Calculated properties

amorphous InGaZnO4 of low density (5.53 g/cm³), Zn atom (bonded to 5 O at 1.94 to 2.18 Å), defect-free, quenched sample 5 by HSE06 on r2SCAN geometries (remark: such values missed their lab check; a learned potential made the glass; the sign means little, as η is near 1) -> nuclear quadrupole coupling constant C_Q of ⁶⁷Zn -19.1 MHz